Calculated properties

[r2SCAN ΔSCF] amorphous InGaZnO4, O atom (neighbours Zn at 1.97 Å (which has 5 O), Zn at 2.00 Å (4 O), Zn at 2.05 Å (4 O), In at 2.07 Å (5 O); 2.44 Å from the defect) at interstitial H (charge -1; as H on metal; nearest metals Zn at 1.6 Å, Zn at 1.8 Å, In at 2.7 Å, In at 2.7 Å and Zn at 3.2 Å) (remark: not checked against measurements; a learned potential made the glass; usually not the lowest form at this charge; includes a lasting rearrangement of the glass; without the cell's charged background, about 0.2 eV higher per unit of positive charge): O 1s chemical shift in binding energy, referenced to the average of all O sites in the defect-free film = -0.90 eV
[r2SCAN ΔSCF on r2SCAN+rVV10 geometries] α-cristobalite SiO2(101) with 4.9 single silanols per nm², O atom (in C2H4O; bonded to C, and to Si of the surface) of reacted MeCHO (turned into C2H5O2 (with OH from the slab, on Si)), coverage 0.61 per nm² (remark: not checked against measurements; other products may be lower): core-level O 1s binding-energy shift (relative to O bonded to C in gaseous MeCHO) = -0.58 eV, initial-state part of the O 1s shift (relative to O bonded to C in gaseous MeCHO) = 0.62 eV, final-state (screening) part of the O 1s shift (relative to O bonded to C in gaseous MeCHO) = -1.20 eV